DFT results

We ran HSE06+BSE on BiAlF6 (bismuth aluminum fluoride) (R-3, no. 148) and found that its binding energy of the lowest direct exciton is 1.538 eV, its energy of the lowest bright exciton is 5.552 eV, its onset of strong absorption (10 per μm) is 5.341 eV, its reflectance at 589 nm is 6.076 % and its refractive index at 589 nm is 1.654.

We ran HSEsol on Ga2NSb (P3m1, no. 156) and found that its theoretical band gap is 0.00 eV.

When intermetallic Pd2Sn (Cmc2_1, no. 36) is calculated with HSEsol, the density of states within about 0.4 eV of the Fermi level is 0.317 states/eV per atom.

We ran HSE06 hybrid DFT on AlBN2 (Pmm2, no. 25) (at 6 GPa) and found that its theoretical smallest direct gap is 4.119 eV.

When intermetallic Ti3Re8Al (P3m1, no. 156) (-1.5% biaxial strain in the (0001) plane) is calculated with r2SCAN meta-GGA (remark: doubtful: the average over energy may be far from the value at the Fermi level itself, and can even change the other way), the density of states within about 0.4 eV of the Fermi level is 0.742 states/eV per atom.

When Ti5S4Se6 (Cm) (Cm order with 47% unlike pairs) is calculated with rev-vdW-DF2, the formation energy is -1.28 eV/atom.

We ran GGA-PBEsol on intermetallic Fe4Ni3 (I4/mmm, no. 139) (-2.4% uniaxial strain along [001]) and found that its volume is 10.7 Å³/atom.

We ran SevenNet-0 (machine-learned potential) on Ti3GeO (Pm-3m, no. 221) and found that its longitudinal speed of sound in a polycrystal is 6.197 km/s, its transverse speed of sound in a polycrystal is 3.127 km/s and its elastic Debye temperature is 440.6 K.

We ran r2SCAN meta-GGA on Hf3ZrRu4 (C2/m) and found that its volume is 17.0 Å³/atom.

We ran LC-ωPBE on HfZr2S5Te (P1, no. 1) (+2% biaxial strain in the (001) plane, other dimensions held) and found that its theoretical band gap is 6.21 eV.

We ran HSE06 hybrid DFT on ruthenium sesquisilicide (Ru2Si3) (P-4c2, no. 116) (on the lattice of Pt2Si3) and found that its theoretical band gap is 0.51 eV. Experiment gives unstrained Ru2Si3 (tetragonal, P-4c2) a band gap of 0.44 eV (high-temperature phase, above 1200 K, high-temperature resistivity).

When RbCl2 (I4/mmm) (+3% biaxial strain in the (110) plane) is calculated with GGA-PBEsol, the energy relative to the unstrained cell is 4.444 meV/atom and the mean in-plane stress, positive in tension is 0.643 GPa.